At the DFT (LDA) level, a nanosheet of orthorhombic ordered W₀.₅Mo₀.₅Se₂ [Pmmn, orthorhombic] (1L nanosheet) shows a valence band maximum below the vacuum level of 5.5 eV. At the HSE06@PBE level, the (11-20) surface of wurtzite SiGe [P63mc] (5.9 Å film, hydrogen-capped) shows a valence band maximum below the vacuum level of 5.5 eV. At the DFT-PBEsol level, a (010)-oriented surface of monoclinic BiSbSeTe₂ [Cm, monoclinic] (4.3 Å thick film) shows a valence band maximum below the vacuum level of 4.8 eV. According to LAK, the (11-20) surface of MgBe2As2 [P-3m1] (15.1 Å film) has a valence band maximum below the vacuum level of 4.6 eV. At the rSCAN level, a nanosheet of SrBiS₂F shows a valence band maximum below the vacuum level of 5.3 eV. According to DFT-PBE, a (010)-oriented surface of monoclinic ordered Sc₀.₅Al₀.₅N [C2/m, monoclinic] (4.5 Å thick film) has a valence band maximum below the vacuum level of 3.8 eV. At the DFT-PBEsol level, the (100) surface of CdHfAs2O8 [I-4m2] (10.3 Å film) shows a valence band maximum below the vacuum level of 7.5 eV. At the HSE06@PBE level, a (112̄0)-oriented surface of trigonal Ga₃P₂As [P3m1, trigonal] (7.9 Å thick film) shows a valence band maximum below the vacuum level of 5.6 eV. At the DFT-PBEsol level, the (11-20) surface of Sn2SiGe3 [P3m1] (8.4 Å film, hydrogen-capped) shows a valence band maximum below the vacuum level of 4.5 eV. According to WC, S_Te[0] (site 1 of 3) in a sheet of BiSb₃S₃Te₃ (20-atom supercell) (remark: doubtful) has a valence band maximum below the vacuum level of 5.7 eV. At the DFT-r2SCAN level, a (112̄0)-oriented surface of trigonal HfNbCrN₃ [P3m1, trigonal] (9.5 Å thick film) (remark: doubtful) shows a valence band maximum below the vacuum level of 3.5 eV. According to DFT (LDA), a (110)-oriented surface of tetragonal ordered Mg₀.₅Cd₀.₅Te [I4̄2d, tetragonal] (4.6 Å thick film) has a valence band maximum below the vacuum level of 5.8 eV.